{"formula": "Mg₃F₂Br₄", "sg": "I4/mmm", "case": "I_Br defect, 1 out of 16", "xc": "DFT (r2SCAN)", "remark": "doubtful: it includes the strain energy of another functional's geometry", "energy of substitution [eV]": 0.83}